DFT results

Formula, Symmetry, Method, ΔH_mix relative to CdZnW2O8 (P2) and CdZnMo2O8 (P2) [meV atom⁻¹]
CdZnMoWO8, P2, DFT (PBEsol), 2.631